r2SCAN+rVV10 predicts that an SnS-type monolayer of SnSiTe2 (Si and Te above, Sn and Te below) (uniform polarization reversal at fixed lattice, at the transition state) (remark: not checked against measurements) has a shortest Sn-Te distance (Sn with 5 neighbors) of 2.86 Å, a longest Sn-Te distance (Sn with 5 neighbors) of 3.26 Å, a shortest Si-Te distance (Si with 5 neighbors) of 2.63 Å and a longest Si-Te distance (Si with 5 neighbors) of 3.48 Å.